Computed values

hexagonal GeO2, Mg on the Ge site (Mg_Ge), charge +2, spin 2, about C1 symmetry, nucleus: Mg with 5 O at 2.00 to 2.24 Å, part of the defect, 3.42 Å from the atom with the most spin by DD-PBE0 on HSE06 geometries (remark: a lower, rearranged state exists; the ground state is unsure) → ²⁵Mg quadrupolar coupling constant C_Q -12.1 MHz, integrated spin magnetization in the atom's Voronoi volume -0.007 electrons
MgO [Fm-3m], Rh on Mg's site, charge 0, spin 1/2, about D4h symmetry, nucleus: Mg with 6 O at 1.98 to 2.12 Å, 4.26 Å from the atom with the most spin, mean of 2 alike by r²SCAN on HSE06 geometries → ²⁵Mg quadrupolar coupling constant C_Q -6.86 MHz, integrated spin magnetization in the atom's Voronoi volume 0.008 electrons
c-BN, B vacancy next to Mg on the B site (V_B–Mg_B), charge -1, spin 1/2, about C1 symmetry, nucleus: Mg with 4 N at 1.86 to 1.97 Å, part of the defect, 2.81 Å from the atom with the most spin by DD-PBE0 on HSE06 geometries (remark: the ground state is unsure) → ²⁵Mg quadrupolar coupling constant C_Q 11.3 MHz, integrated spin magnetization in the atom's Voronoi volume -0.001 electrons
alpha-Al2O3 [R-3c], Mg on the Al site next to Ga on the Al site (Mg_Al–Ga_Al), charge 0, spin 1/2, about C1 symmetry, nucleus: Mg with 6 O at 1.94 to 2.07 Å, part of the defect, 2.02 Å from the atom with the most spin by PBEsol on HSE06 geometries → ²⁵Mg quadrupolar coupling constant C_Q 3.14 MHz, integrated spin magnetization in the atom's Voronoi volume -0.001 electrons
4H-SiC, vanadium on the Si site next to Mg on the Si site, 4H polytype, charge -2, spin 1/2, on the quasi-cubic site of Si and the quasi-cubic site of Si, about C1 symmetry, nucleus: Mg with 4 C at 2.08 to 2.11 Å, part of the defect, 3.04 Å from the atom with the most spin by PBEsol on HSE06 geometries → ²⁵Mg quadrupolar coupling constant C_Q 4.71 MHz, integrated spin magnetization in the atom's Voronoi volume -0.002 electrons
m-ZrO2, Mg on the Zr site next to Cl on the O site (Mg_Zr–Cl_O), charge 0, spin 1/2, on the O site with 3 Zr at a mean 2.09 Å, about C1 symmetry, nucleus: Mg with 5 O at 1.95 to 2.45 Å and 1 Cl at 2.34 Å, part of the defect, 2.33 Å from the atom with the most spin by HSE (remark: this charge is never the stable one) → ²⁵Mg quadrupolar coupling constant C_Q -7.73 MHz, quadrupole asymmetry parameter 0.49, integrated spin magnetization in the atom's Voronoi volume -0.001 electrons, net s-electron spin within the atom's projector augmented-wave sphere -0.001 electrons
HfZrO4 [Pc], Ta on the Hf site next to Mg on the Hf site (Ta_Hf–Mg_Hf), polar orthorhombic phase, Hf and Zr in alternate (001) planes, charge -2, spin 1/2, about C1 symmetry, nucleus: Mg with 6 O at 2.07 to 2.30 Å, part of the defect, 3.59 Å from the atom with the most spin by HSE (remark: the sign means little, as η is near 1) → ²⁵Mg quadrupolar coupling constant C_Q -5.08 MHz, quadrupole asymmetry parameter 0.98
β-Si3N4, Mg on the Si site next to B on the Si site (Mg_Si–B_Si), charge -2, spin 1/2, about Cs symmetry, nucleus: Mg with 4 N at 1.93 to 2.00 Å, part of the defect, 2.0 Å from the atom with the most spin by HSE → ²⁵Mg quadrupolar coupling constant C_Q -6.03 MHz, quadrupole asymmetry parameter 0.20, integrated spin magnetization in the atom's Voronoi volume 0.000 electrons, net s-electron spin within the atom's projector augmented-wave sphere -0.002 electrons, spin-up minus spin-down p occupation in the atom's PAW sphere -0.002 electrons, d-projected spin magnetization within the atom's PAW sphere 0.001 electrons
monoclinic Ga2O3, Mg on the Ga site next to In on the Ga site (Mg_Ga–In_Ga), charge 0, spin 1/2, on the Ga site with 6 O at a mean 2.00 Å and the Ga site with 6 O at a mean 2.00 Å, about C1 symmetry, nucleus: Mg with 6 O at 1.97 to 2.16 Å, part of the defect, 2.13 Å from the atom with the most spin by DD-PBE0 on HSE06 geometries → ²⁵Mg quadrupolar coupling constant C_Q 6.88 MHz, integrated spin magnetization in the atom's Voronoi volume -0.004 electrons
wurtzite GaN [P63mc], Mg on Ga's site next to P on N's site, charge 0, spin 1/2, about C3v symmetry, nucleus: Mg with 3 N at 1.99 Å and 1 P at 2.49 Å, part of the defect, 2.49 Å from the atom with the most spin by HSE → ²⁵Mg quadrupolar coupling constant C_Q 23.2 MHz, quadrupole asymmetry parameter 0.00, integrated spin magnetization in the atom's Voronoi volume 0.055 electrons, net s-electron spin within the atom's projector augmented-wave sphere -0.003 electrons, spin-up minus spin-down p occupation in the atom's PAW sphere 0.006 electrons, d-projected spin magnetization within the atom's PAW sphere 0.007 electrons
C [Fd-3m], Ge on C's site next to Mg on C's site, charge -1, spin 1/2, about Cs symmetry, nucleus: Mg with 9 C at 1.81 to 2.22 Å and 1 Ge at 2.25 Å, part of the defect, 1.81 Å from the atom with the most spin by DD-PBE0 on HSE06 geometries → ²⁵Mg quadrupolar coupling constant C_Q -17.0 MHz, integrated spin magnetization in the atom's Voronoi volume 0.022 electrons